With r2SCAN+rVV10, we obtain for the etch step CCl4(g) → CCl3 (on 1 Si) + Cl (on 1 Si) (CCl4 breaking its C-Cl bond) on adsorbate-free Si(111) 2×2 reconstruction with adatoms and rest atoms (surface unit cell of 1.54 nm²) a ZPVE correction to the activation barrier from the adsorbed state of -0.02 eV, a zero-point energy correction to the transition-state energy, relative to the separated reactants of -0.01 eV, a change in zero-point energy on adsorption, before reaction of 0.01 eV and a zero-point energy correction to the reaction energy, from separated reactants to product of 0.02 eV.